DFT results

compound & space group & theory & result \\
\hline
NbRu$_2$Zr$_3$ & P4/mmm & r2SCAN & ρλ product along the least favorable axis 19.4 ×10⁻¹⁶ Ω m² \\
CrPt$_4$Rh & Fddd & r2SCAN & ρλ product along the least favorable axis 12.7 ×10⁻¹⁶ Ω m² \\
Ag$_3$Al$_6$Zn$_2$ & R-3m & r2SCAN & ρλ product along the least favorable axis 15.6 ×10⁻¹⁶ Ω m² \\
CaMg$_2$Pd$_4$Sc & R-3m & r2SCAN & ρλ product along the least favorable axis 13.4 ×10⁻¹⁶ Ω m² \\
AuRh$_5$Sc$_6$ & Cmmm & r2SCAN & ρλ product along the least favorable axis 13.9 ×10⁻¹⁶ Ω m² \\
Sr4PdZn & C2/c & r2SCAN & ρλ product along the least favorable axis 53.9 ×10⁻¹⁶ Ω m²; degree of spin polarization of the current -17 % \\
Y6Zn2In & Immm & r2SCAN & ρλ product along the least favorable axis 58.5 ×10⁻¹⁶ Ω m² \\
SrSnSb & Cmcm & r²SCAN+rVV10 & ρλ product along the least favorable axis 33.5 ×10⁻¹⁶ Ω m² \\
La3RuAl & P-1 & r2SCAN & ρλ product along the least favorable axis 48.9 ×10⁻¹⁶ Ω m² \\
Au$_4$Sc$_2$Zn$_5$ & Fmmm & r2SCAN & ρλ product along the least favorable axis 34.9 ×10⁻¹⁶ Ω m² \\
Bi$_2$IrSc$_4$ & I4/mcm & r2SCAN & ρλ product along the least favorable axis 91.8 ×10⁻¹⁶ Ω m²; degree of spin polarization of the current -96 % \\
Ca6ZnAl & I4/mmm & r2SCAN & ρλ product along the least favorable axis 27.6 ×10⁻¹⁶ Ω m² \\
Ga$_2$InRh$_3$ & P4/mmm & r2SCAN & ρλ product along the least favorable axis 17.2 ×10⁻¹⁶ Ω m² \\
In$_2$LaSn$_2$ & Cmcm & r2SCAN & ρλ product along the least favorable axis 15.6 ×10⁻¹⁶ Ω m² \\
CaCu$_5$In & I-4m2 & r2SCAN & ρλ product along the least favorable axis 17.5 ×10⁻¹⁶ Ω m² \\
GaCr2Ti2S8 & Imm2 & r2SCAN & ρλ product along the least favorable axis 753 ×10⁻¹⁶ Ω m²; degree of spin polarization of the current -76 % \\
InLa$_4$Ru$_2$ & P1 & r2SCAN & ρλ product along the least favorable axis 61.0 ×10⁻¹⁶ Ω m² \\
B$_5$Ca$_2$ & C2/c & r2SCAN & ρλ product along the least favorable axis 50.8 ×10⁻¹⁶ Ω m² \\
HoPdSn & P-62m & r2SCAN & ρλ product along the least favorable axis 36.0 ×10⁻¹⁶ Ω m² \\
BaGe$_3$Ru & I4mm & r2SCAN & ρλ product along the least favorable axis 23.0 ×10⁻¹⁶ Ω m² \\
Sc8PtGa2 & C2/m & r2SCAN & ρλ product along the least favorable axis 40.4 ×10⁻¹⁶ Ω m² \\
Au$_4$Ho & I4/m & r2SCAN & ρλ product along the least favorable axis 17.7 ×10⁻¹⁶ Ω m² \\
Ge$_5$Ir$_3$Sm$_2$ & Ibam & r2SCAN & ρλ product along the least favorable axis 34.2 ×10⁻¹⁶ Ω m² \\
Ca$_8$Ga$_2$Si & C2/m & r2SCAN & ρλ product along the least favorable axis 58.7 ×10⁻¹⁶ Ω m²; degree of spin polarization of the current 67 % \\